Calculated properties

Calculations on Ca<sub>2</sub>IrSi<sub>3</sub> [Fmmm, No. 69] with r²SCAN yield an average QTAIM charge of Ca of 1.43 e, an average QTAIM charge of Ir of -2.24 e and an average QTAIM charge of Si of -0.21 e. With r²SCAN+rVV10, we obtain for C<sub>6</sub>H<sub>4</sub>F<sub>2</sub> [P2<sub>1</sub>/c, No. 14] an average QTAIM charge of C of 0.17 e, an average QTAIM charge of H of 0.09 e and an average QTAIM charge of F of -0.68 e. With r²SCAN, we obtain for Ag<sub>2</sub>As<sub>2</sub>O<sub>7</sub> [C2/c, No. 15] an average QTAIM charge of Ag of 1.12 e, an average QTAIM charge of As of 2.81 e and an average QTAIM charge of O of -1.12 e. Calculations on CsAuNpTe3 [Cmcm] with r²SCAN+rVV10 yield an average QTAIM charge of Cs of 0.77 e, an average QTAIM charge of Au of -0.39 e, an average QTAIM charge of Np of 1.70 e and an average QTAIM charge of Te of -0.69 e.